Formula & Symmetry & Case & Theory & Remark & Result \\
\hline
CsNa$_2$TaSe$_4$ & I-42m & - & r²SCAN & - & elastic constant C33 24.73 GPa; elastic constant C44 5.65 GPa; Poisson's ratio (Hill average) 0.329; longitudinal speed of sound in a polycrystal 2.657 km/s; transverse speed of sound in a polycrystal 1.341 km/s; elastic Debye temperature 139.1 K \\
ZnRhSi2 & P4/nmm & - & r2SCAN+SOC & - & volume 15 Å³ per atom \\
AlB$_3$N$_4$ & Imm2 & - & rev-vdW-DF2 & doubtful & hole mass (harmonic mean over directions) 1.123 m_e \\
Ni3Au2CuSn2 & Pm & -1.2% uniaxial strain along [100] & r²SCAN & - & density of states within about 0.2 eV of the Fermi level 0.514 states/eV per atom; energy relative to the unstrained cell 0.680 meV/atom; uniaxial stress, positive in tension -1.418 GPa \\
MnFe$_2$Co$_3$ & C2/m & - & r²SCAN & - & formation energy -0.1 eV per atom \\
Ti2SiBiTe2 & P-4m2 & - & r2SCAN+D3(BJ) & - & elastic constant C33 172.1 GPa; elastic constant C44 41.13 GPa; Poisson's ratio (Hill average) 0.286 \\
LuTaN$_2$O & P4mm & under an applied pressure of 10 GPa & GGA-PBEsol & - & mean electron effective mass 0.20 electron masses \\
HfTiVTe$_6$ & P3m1 & - & r2SCAN+rVV10 & - & density of states within about 0.2 eV of the Fermi level 0.510 states/eV per atom; spin polarisation near the Fermi level 45.25 %; largest spin moment on one atom 1.713 μB \\